Ru(tmm)(CO)2 adsorbed on Al/Ru-terminated RuAl(110), tmm: trimethylenemethane
functional: rev-vdW-DF2
closest Ru(ads)–Al(surf) contact: 2.51 angstrom
nearest-neighbor distance from adsorbate Ru to surface Ru: 2.74 angstrom
closest C(ads)–Ru(surf) contact: 2.08 angstrom
closest C(ads)–Al(surf) contact: 2.30 angstrom
closest O(ads)–Ru(surf) contact: 2.31 angstrom
maximum Ru–C bond distance in the adsorbate: 2.09 angstrom